{"formula": "reaction in which Cl2 in water oxidizes the germanium–silicon bond of the SiGe model cluster GeH2(SiH3)-SiH3", "case": "+3 explicit H2O, 1 M etchant, 1-step oxidation", "xc": "PBE0-D3(BJ)/SMD//B3LYP-D4", "remark": "this method missed its lab check; the change with temperature is unreliable; ωB97M-V's barriers for Ge and SiGe are far above those from measured etch rates", "log10 of the per-bond transition state theory rate in s⁻¹ at 80 °C in 1 M etchant": -0.4}
{"formula": "InP (space group F-43m) doped with Be to 1.2×10²¹ cm⁻³ (6.25% substitution of In)", "case": "neutral dopants in a periodic supercell, lattice constants fixed at the undoped r2SCAN+rVV10 values, without SOC", "xc": "HSE06 on r2SCAN geometries", "remark": "not checked against measurements", "Fermi level position below the VBM in a rigid-band model of the undoped host with the same number of holes [eV]": 0.284, "rigid-band DOS at EF of the host at the same p-type carrier concentration [per eV per cm³]": 6.8e+21}
{"formula": "restructured amorphous InGaZnO4 bearing OH groups, of which 3.4 per nm² have been replaced with chlorine", "case": "removal of one surface atom as GaCl3(g), simulation cell with a 1.16 nm² cross-section parallel to the surface", "xc": "rev-vdW-DF2//r2SCAN+rVV10", "remark": "not checked against measurements; a rebuilt layer, which a real surface needn't reach; an upper bound; one patch of a glass that a learned potential made", "energy of removal at the most favourable site found, using surface ligands where any are needed [eV]": 4.88}
{"formula": "diamond cubic silicon", "sg": "Fd-3m", "case": "Se_Si-O_i, charge 0, Cs symmetry, local vibrational mode: the 2nd highest of 2, mostly of atoms other than the defect's O", "xc": "r2SCAN", "mode KE fraction on one Si (1.63 Å from defect O)": 0.46, "mode KE fraction on one Si (1.61 Å from defect O)": 0.43, "kinetic energy distribution (KED) fraction for the O atom in the defect": 0.09}
{"formula": "zinc-blende SiGe", "case": "C_Si-H_i, alloy with ordered site occupancies, energetically preferred defect structure taken separately for each charge", "xc": "r2SCAN", "remark": "not checked against measurements", "lowest eigenvalue of the elastic dipole tensor in charge state 0 (positive for lattice expansion) [eV]": -8.8, "P2 (q = 0), elastic dipole tensor eigenvalue with P1 ≤ P2 ≤ P3 (positive for expansion) [eV]": -8.8, "largest principal value of the elastic dipole tensor in charge state 0 (positive for lattice expansion) [eV]": 5.9}
{"formula": "SiO2 with an amorphous structure", "case": "one Xe atom, site of lowest insertion energy in one supercell, nearest atom of the unperturbed glass 3.06 Å from its center, tightest contact Xe–O 3.18 Å", "xc": "rev-vdW-DF2 on r2SCAN+rVV10 geometries", "remark": "not checked against measurements; a learned potential made the glass", "solution energy (relative to the free gas, negative if bound) [eV]": -0.06}
{"formula": "a-Al2O3 with a surface OH coverage of 7.2 per nm²", "case": "ethanol adsorbed, cell footprint 1.11 nm², gas pressure set to 10 Pa", "xc": "transition-state theory on ωB97M-V//r2SCAN+rVV10", "remark": "not checked against measurements; one patch of a glass that a learned potential made; the slab has a lower form", "log₁₀ of the equilibrium fractional surface coverage of the undissociated molecule at 250 °C, reactions excluded": -2.4}
{"formula": "pristine rhodium (111) substrate", "case": "surface Rh atom (bonded to 9 Rh, and to N of the adsorbate; 0.2 Å above the adsorbate-free surface's top heavy atom) beside intact adsorbed N2, adsorbed at an areal density of 1.01/nm²", "xc": "r2SCAN ΔSCF on r2SCAN+rVV10 geometries", "Rh 3d5/2 core-level binding energy (CLBE, Fermi-level reference, aligned to one measured peak) [eV]": 307.41, "ΔEB(Rh 3d5/2) relative to the substrate line [eV]": 0.19, "initial-state term of ΔEB(Rh 3d5/2) relative to the substrate line [eV]": -0.03, "final-state (screening) contribution to the Rh 3d5/2 binding energy shift from the substrate line [eV]": 0.22}